{"compound": "rhombohedral Ge2Se3", "space_group": "R-3m", "method": "r2SCAN+rVV10", "spin polarisation of the current, negative for the minority spin [%]": 0.00, "root-mean-square Fermi velocity [10⁵ m/s]": 5.26, "lowest plasma frequency of any direction [eV]": 2.78, "resistivity times mean free path [10⁻¹⁶ Ω m²]": 20.1, "resistivity times mean free path, along the best axis [10⁻¹⁶ Ω m²]": 17.4, "resistivity times mean free path, along the worst axis [10⁻¹⁶ Ω m²]": 29.2}